First-principles data

Compound	System	Method	Remark	log10 of the first-order rate constant for reaction of the adsorbed species, in s⁻¹, at 250 °C
amorphous SiO2 film surface with an areal OH density of 4.1/nm²	reaction O-H* + Si2H6 → O-SiH3* + SiH4, A = 1.45 nm², P = 10 Pa	transition-state theory on ωB97M-V//r2SCAN+rVV10	r2SCAN+rVV10 missed its lab check on sticking probabilities; a higher saddle may lie on the way; an unconfirmed saddle; one patch of a glass that a learned potential made; the slab has a lower form; with estimated vibrations	-6.8